At the r2SCAN+D4 level, the (010) face of In1 Na5 O4 (Pmmn) (15.2 Å thick) shows an electron affinity (EA) of 1.85 eV.